Calculated properties

r²SCAN+rVV10 gives an antiparallel bilayer of PtSe2 on GaSe midway between AbbA BaC and AbbA CbA stacking (sites labeled bottom to top, uppercase for anions and lowercase for cations, strained to the same lattice parameter) (remark: not checked against measurements) an energy with respect to the AbbA BaC stacking configuration of 16.21 meV per unit cell, an interlayer gap Δz between the interfacial atomic planes of 3.314 Å and a potential step ΔV (upper minus lower vacuum) of -135.8 mV.
B3LYP-D4/C-PCM predicts that the second intermediate in the aqueous cleavage of the Si-O bond of Si(OH)2-O in the ring Si(OH)2O(SiH2O) (a cluster model of strained SiO2) by OH⁻ (3 further explicit waters, etchant at 1 mol/L, associative path; at this point: adduct) has a length of the Si–O bond to the leaving group of 1.818 Å.
B2GP-PLYP-D3(BJ)//ωB97X-D3(BJ) predicts that gaseous Zn(NEtMe)2 (name: bis(ethylmethylamido)zinc) (remark: not checked against measurements) has a vertical IP of 7.49 eV and a first adiabatic ionization energy of 7.17 eV.
detailed balance with unit sticking on rev-vdW-DF2 gives AlH$_2$[MeC(NMe)2] on Al$_3$Sc(111) with Al/Sc termination (Me-amd: N,N'-dimethylacetamidinate) (remark: this method missed its lab check on binding energies; some starts fell apart, so it may be short-lived) a common logarithm of the desorption rate coefficient k$_{des}$ in s⁻¹ at 200 °C of 5.5, a common logarithm of the desorption rate coefficient k$_{des}$ in s⁻¹ at 300 °C of 8.2 and a common logarithm of the desorption rate coefficient k$_{des}$ in s⁻¹ at 400 °C of 10.1.
LAK + defect scattering theory predicts that an interstitial Cl atom (Cl$_\text{i}$) in trimolybdenum silicide (Pm-3n, #223) (remark: not checked against measurements; a host atom left its site as it relaxed) has a Δρ$_0$/c in the dilute limit of 25.0 μΩ cm per at.%.
r²SCAN+rVV10 gives a shorted capacitor of (0001)-oriented wurtzite-type Al$_{0.67}$Sc$_{0.33}$N with (001)-oriented, SrO-terminated SrIrO$_3$ electrodes (8 cation planes thick, ordered alloy with zigzag chains of the rarer cation, cubic perovskite SrIrO3 strained to fit the film, single domain, polarity named as it started, at the interface that the polarization points toward) (remark: not checked against measurements; the electrode is strained by up to 5.1%; the film didn't stay uniform, so its phase and any polarization are only the starting ones; an electrode reconstructed; an interface reacted) an interfacial Sc–Sr contact density (Sc in the film, Sr in the electrode) of 8.4 per nm², a min. contact length (film Sc to electrode Sr) of 3.38 Å and an average Sc(film)–Sr(electrode) contact distance of 3.70 Å.
harmonic transition-state theory on r²SCAN+rVV10//rev-vdW-DF2 gives SiH$_2$Cl(ads) → SiHCl(ads) + H(ads) on the Mo(110) surface (remark: the same calculation in rev-vdW-DF2 missed its lab check on barriers) a log10 k$_f$(200 °C) in s⁻¹ of 11.6, a log10 k$_f$(300 °C) in s⁻¹ of 11.8, a log10 k$_f$(400 °C) in s⁻¹ of 12.0 and a log10 of the reverse reaction rate per site in s⁻¹ at unit coverages and 300 °C of 7.9.
ωB97M-V//ωB97X-D3(BJ) predicts that the gas-phase dissociative ionization e⁻ + InCl(OiPr) → In(OiPr)⁺ + Cl + 2 e⁻ (remark: not checked against measurements) has a thermodynamic threshold energy at 0 K of 10.24 eV.